## reduced-density amorphous InGaZnO4 (ρ = 4.75 g cm⁻³), In atom (bonded to 5 O; to 6 O without the defect; 3.15 Å from the defect) at interstitial H (charge -1; as H on metal; nearest metals Zn at 1.7 Å, In at 1.8 Å, Zn at 2.9 Å, In at 3.2 Å and Ga at 3.3 Å)
LAK on r2SCAN geometries results
remark: such values missed their lab check, which had only other elements; a learned potential made the glass; usually not the lowest form at this charge
quadrupole coupling constant C_Q of ¹¹⁵In: -259 MHz